{"formula": "Ru2Al3", "sg": "I4/mmm", "case": "Co on Al's site, the 4e Al site", "xc": "r²SCAN", "defect relaxation volume (245-site supercell) [Å³]": -2.0, "distance from the point-defect atom to the closest ruthenium atom [Å]": 2.54, "off-center displacement of the Co defect atom [Å]": 0.07, "net atomic charge of the Co defect atom from Bader analysis [e]": -0.32, "μ_Co of the defect atom (local, > 0 if aligned with the cell moment) [μB]": 1.94}
{"formula": "Mo", "sg": "Im-3m", "case": "point defect I(Mo)", "xc": "r²SCAN", "defect relaxation volume (216-site supercell) [Å³]": 4.9, "distance from the point-defect atom to the closest molybdenum atom [Å]": 2.78, "net atomic charge of the I defect atom from Bader analysis [e]": -0.67}
{"formula": "beta-Si3N4", "sg": "P63/m", "case": "C on Si's site next to O on N's site, in its lowest form at each charge", "xc": "r²SCAN", "remark": "not checked against measurements", "V_rel (q = 0) [Å³]": -5.5}
{"formula": "Si-I", "case": "point defect C(i), lowest-energy structure taken separately for each charge", "xc": "r²SCAN", "relaxation volume in charge state -1 with the Fermi level at the valence band maximum [Å³]": 6.0, "charge-state -1 relaxation volume, Fermi level pinned to the conduction band edge [Å³]": 8.8, "lowest (most negative or least positive) strain derivative of the formation energy among defect orientations, (001) biaxial tension, charge state -1, Fermi level at the valence band maximum [meV/%]": -144, "biaxial strain coefficient of the defect formation energy ((001) plane, tensile positive), highest value over all orientations, charge state -1, Fermi energy at the valence-band edge [meV/%]": 152, "rate of change of the formation energy with uniaxial-stress tensile strain along [110], q = -1, Fermi energy at the valence band edge, lowest value over orientations [meV/%]": -68, "max. dE_f/dε over orientations (uniaxial stress ∥ [110], tensile ε > 0, q = -1, E_F = E_VBM) [meV/%]": 118}
{"formula": "α-Ge", "case": "point defect Cr(Ge), lowest-energy structure taken separately for each charge", "xc": "DD-r2SCAN", "relaxation volume in charge state -2 with the Fermi level at the valence band maximum [Å³]": 7.4, "charge-state -2 relaxation volume, Fermi level pinned to the conduction band edge [Å³]": -8.1, "lowest (most negative or least positive) strain derivative of the formation energy among defect orientations, (001) biaxial tension, charge state -2, Fermi level at the valence band maximum [meV/%]": -116, "biaxial strain coefficient of the defect formation energy ((001) plane, tensile positive), highest value over all orientations, charge state -2, Fermi energy at the valence-band edge [meV/%]": -9, "rate of change of the formation energy with uniaxial-stress tensile strain along [110], q = -2, Fermi energy at the valence band edge, lowest value over orientations [meV/%]": -57, "max. dE_f/dε over orientations (uniaxial stress ∥ [110], tensile ε > 0, q = -2, E_F = E_VBM) [meV/%]": -4}
{"formula": "m-ZrO2", "case": "(V(Zr) + Ti(Zr)) complex, lowest-energy structure taken separately for each charge", "xc": "r²SCAN", "remark": "not checked against measurements", "relaxation volume in charge state -4 with the Fermi level at the valence band maximum [Å³]": 8.5, "charge-state -4 relaxation volume, Fermi level pinned to the conduction band edge [Å³]": 8.0, "formation energy shift per percent of tensile biaxial (001) strain, q = -4, at E_F = E_V [meV/%]": -160, "formation energy change per unit tensile strain under [100] uniaxial stress, q = -4, E_F at the valence band maximum [meV/%]": -186}
{"formula": "HfC", "sg": "Fm-3m", "case": "V_Hf–H complex, H coordination: 5 Hf, host C off-site", "xc": "r²SCAN", "remark": "rough, from a coarse k-mesh", "Ω_rel [Å³]": 2.0}
{"formula": "rutile GeO2", "case": "point defect Ga(Ge), lowest-energy structure taken separately for each charge", "xc": "r²SCAN", "remark": "not checked against measurements", "relaxation volume in charge state -1 with the Fermi level at the valence band maximum [Å³]": 3.1, "charge-state -1 relaxation volume, Fermi level pinned to the conduction band edge [Å³]": -5.1, "formation energy shift per percent of tensile biaxial (001) strain, q = -1, at E_F = E_V [meV/%]": -53, "formation energy change per unit tensile strain under [100] uniaxial stress, q = -1, E_F at the valence band maximum [meV/%]": -14}
{"formula": "AlNi3", "sg": "Pm-3m", "case": "oxygen interstitial migration, at the top of the highest barrier on the 3D diffusion pathway, 1 Al and 3 Ni neighboring O", "xc": "r²SCAN", "remark": "run without spin, though r2SCAN would give the crystal moments; rough, from a coarse k-mesh", "Ω_rel [Å³]": 11.4}
{"formula": "c-BAs", "case": "point defect H(i), at the energy minimum of the migration path", "xc": "HSE", "remark": "not checked against measurements", "relaxation volume in charge state +1 with the Fermi level at the valence band maximum [Å³]": 7.6, "charge-state +1 relaxation volume, Fermi level pinned to the conduction band edge [Å³]": 6.5}
{"formula": "cubic diamond (C)", "case": "(As(C) + Al(C)) complex, lowest-energy structure taken separately for each charge", "xc": "HSE", "relaxation volume in charge state +2 with the Fermi level at the valence band maximum [Å³]": 17.2, "charge-state +2 relaxation volume, Fermi level pinned to the conduction band edge [Å³]": 18.9, "formation energy shift per percent of tensile biaxial (001) strain, q = +2, at E_F = E_V [meV/%]": -888, "rate of change of the formation energy with uniaxial-stress tensile strain along [110], q = +2, Fermi energy at the valence band edge, lowest value over orientations [meV/%]": -592, "max. dE_f/dε over orientations (uniaxial stress ∥ [110], tensile ε > 0, q = +2, E_F = E_VBM) [meV/%]": -287}
{"formula": "bcc W", "case": "vanadium at a substitutional site", "xc": "GGA-PBEsol", "remark": "this method missed its lab check", "Ω_rel [Å³]": -2.6, "formation energy sensitivity to equibiaxial tensile strain in the (110) plane, ∂E_form/∂ε [meV/%]": 61, "strain coefficient of the formation energy for uniaxial stress along [100], tension positive [meV/%]": 24}
{"formula": "Al2Cu", "sg": "I4/mcm", "case": "point defect Ag(Cu)", "xc": "r²SCAN", "defect relaxation volume (192-site supercell) [Å³]": 9.4, "distance from the point-defect atom to the closest copper atom [Å]": 2.47, "net atomic charge of the Ag defect atom from Bader analysis [e]": -2.21}
{"formula": "Si2N2O", "sg": "Cmc21", "case": "vacancy of Si next to interstitial H, in its lowest form at each charge", "xc": "DD-r2SCAN", "remark": "not checked against measurements", "relaxation volume in charge state -2 with the Fermi level at the valence band maximum [Å³]": 7.4, "charge-state -2 relaxation volume, Fermi level pinned to the conduction band edge [Å³]": -12.8}
{"formula": "wurtzite GaN", "sg": "P63mc", "case": "Ge on Ga's site next to a vacancy of N, in its lowest form at each charge", "xc": "DD-r2SCAN", "remark": "not checked against measurements", "relaxation volume in charge state +1 with the Fermi level at the valence band maximum [Å³]": -0.8, "charge-state +1 relaxation volume, Fermi level pinned to the conduction band edge [Å³]": 5.2, "formation energy shift per percent of tensile biaxial (001) strain, q = +1, at E_F = E_V [meV/%]": 114, "formation energy change per unit tensile strain under [100] uniaxial stress, q = +1, E_F at the valence band maximum [meV/%]": 38}
{"formula": "B2 NiAl", "sg": "Pm-3m", "case": "Ag on Al's site", "xc": "GGA-PBEsol", "remark": "not checked against measurements", "Ω_rel [Å³]": 3.8, "formation energy sensitivity to equibiaxial tensile strain in the (001) plane, ∂E_form/∂ε [meV/%]": -29, "strain coefficient of the formation energy for uniaxial stress along [100], tension positive [meV/%]": -9}